PbSn2ZnS4 (P2/m) | r2SCAN | mean S-site bond distance (CN = 6): 2.851 Å
monoclinic La$_4$SbP$_2$S (P2/m) | r2SCAN | mean S-site bond distance (CN = 6): 3.111 Å